Calculated properties

1. reaction Ru(EtCp)(dmpd)* → Ru(dmpd)* + (EtCp)* on Ru(0001) precovered with 10.1 H per nm², 1.59 nm² cell, dmpd: 2,4-dimethylpentadienyl: optB88-vdW//rev-vdW-DF2 (remark: the same calculation in rev-vdW-DF2 missed its lab check on clean surfaces' barriers; the layer rearranges into a higher form than its reference, and a lower one may exist; the search may have missed a lower arrangement of the layer; any barrier to entering the layer is left out; DFT didn't follow the whole path; the saddle is mainly another motion than the bond's breaking) apparent activation barrier, referenced to the gas-phase reactant 0.28 eV